Computed values

crystal  space group  functional  elastic shear modulus [GPa]  Young's modulus [GPa]
NiRu3Ga4  Pmmm  DFT (r2SCAN)  100  259